When an O atom (bonded to 1 In and 2 Zn; 3.00 Å from the defect) at an O vacancy holding one H (charge +1; as H on metal; the missing O was bonded to 2 Ga and 1 Zn; nearest metals Ga at 1.8 Å, Zn at 2.0 Å, Ga at 2.7 Å, Zn at 3.1 Å and Zn at 3.6 Å) in amorphous InGaZnO4 with a low mass density of 5.24 g cm⁻³ is calculated with LAK on r²SCAN geometries (remark: such values missed their lab check; a learned potential made the glass), the ¹⁷O quadrupole coupling C_Q (eQV_zz/h) is 4.23 MHz.